Simulation summary

| formula | space group | case | functional | remark | result |
|---|---|---|---|---|---|
| hexagonal CaGd3Cd12 | P-6m2 | - | PBEsol | - | electronic DOS in a window of about ±0.4 eV centered on the Fermi energy 0.926 states/eV per atom; spin polarization near the Fermi level -44.16 %; largest local spin magnetic moment μ_spin 7.127 Bohr magnetons |
| triclinic C8H12Cl4N4O2V2 | P-1 | at 2 GPa | HSE06+D3 | - | largest local spin magnetic moment μ_spin 1.041 Bohr magnetons |
| Mg3LiAg2 | P4/mmm | - | HSE06 | - | electronic DOS in a window of about ±0.2 eV centered on the Fermi energy 0.257 states/eV per atom |
| monoclinic TeAsI | P2_1/m | biaxial ε∥ = +1.2%, (100) plane | CAM-B3LYP | - | calculated electronic band gap 3.46 eV |
| monoclinic BaTiAs2O8 | C2/m | - | HSE06 | - | calculated lowest direct bandgap 4.406 eV; median ħω of optical transitions 10.86 eV |
| Cu2ZnGaTe4 | I-4 | -1% uniaxial strain along [100] | PBEsol | - | electronic DOS in a window of about ±0.2 eV centered on the Fermi energy 0.408 states/eV per atom; ΔE vs. the undeformed cell 0.502 meV per atom; uniaxial stress (+ tensile, − compressive) -0.588 GPa |
| orthorhombic W4ReMo3Sn4 | Amm2 | - | HSE06 | - | enthalpy of formation 0.04 eV per atom |
| orthorhombic BaAsF | Cmcm | - | SevenNet-l3i5 (machine-learned potential) | doubtful: it relaxed to a cell whose proportions differ from the given one's by over 8% | enthalpy of formation -2.31 eV per atom |
| CH7P7O4 | Pc | +2% biaxial strain in the (100) plane, other dimensions held | rVV10 | - | conduction-band effective mass 2.59 mₑ |
| tetragonal Ti2Co4CuRh | P4/mmm | at 10 GPa | r2SCAN | doubtful | electronic DOS in a window of about ±0.4 eV centered on the Fermi energy 0.495 states/eV per atom; spin polarization near the Fermi level -75.07 %; largest local spin magnetic moment μ_spin 1.757 Bohr magnetons |
| tetragonal FePdP | P4/nmm | - | PET-OMat-S (machine-learned potential) | - | mean atomic volume 12.9 A^3/atom |
| monoclinic ordered In0.375Ga0.5Al0.125Sb | Pm | - | r2SCAN | - | enthalpy of formation -0.21 eV per atom |
| orthorhombic FrCsMnF5 | Pmmm | - | HSE06 | - | calculated electronic band gap 4.21 eV |
| rhombohedral Al6SbAs5 | R3 | - | r2SCAN | - | vt (polycrystal) 3.297 km s⁻¹; θD^el 378.7 K |
| trigonal HfSn2SSe5 | P3m1 | uniaxial [1-100] strain of +1.5% | vdW-DF | - | calculated electronic band gap 0.73 eV |
| orthorhombic RbAu2As | Cmcm | - | r2SCAN | - | crystal density 7.434 g/cc; average nearest-neighbor distance 2.723 Å; lattice constant a 4.747 Å; lattice constant b 14.16 Å; lattice constant c 7.368 Å; average distance from the Rb site to its 16 nearest neighbors 3.932 Å |